compound & symmetry & experiment & theory & calculated E$_{g}$ [eV] \\
\hline
trigonal K$_{3}$TlV$_{2}$O$_{8}$ & P$\bar{3}$m1 & - & HSE06 & 4.15 \\
pyrargyrite Ag$_{3}$SbS$_{3}$ & - & band gap = 1.9 eV (approximate) & PBEsol & 0.41 \\
tetragonal MnCl$_{2}$ & I$\bar{4}$2d & - & r²SCAN+U+rVV10 & 4.73 \\
hexagonal PF$_{3}$ & P6$_{3}$mc & - & HSE06 & 7.35 \\
monoclinic LiAuF$_{4}$ & C2/m & - & HSE06 & 4.42 \\
tetragonal Sc$_{3}$SiC & P4/mbm & - & PBE & 0.00 \\
tetragonal Ag$_{2}$PbHg$_{2}$O$_{4}$ & P4/nbm & - & HSE06 & 1.47 \\
tetragonal NaAuO & I4/mmm & - & DD-r²SCANH with spin-orbit coupling & 2.58 \\
PdTiF6 & R-3 & - & HSE06 & 4.22 \\
tetragonal KNaAl$_{2}$S$_{4}$ & I422 & - & HSEsol & 4.36 \\
tetragonal YFeC & P4$_{2}$/mmc & - & r2SCAN & 0.00 \\
monoclinic LaSc(BO$_{3}$)$_{2}$ & C2 & - & HSE06 & 6.27 \\
YPtCd2 & Cmcm & - & r2SCAN & 0.00 \\
monoclinic CoMoCl$_{5}$ & C2/m & - & PBE & 0.68 \\
orthorhombic RbHgScF$_{6}$ & Amm2 & - & r²SCAN+rVV10 & 3.18 \\
Na4Ba3Bi4 & Immm & - & HSE06 & 0.00 \\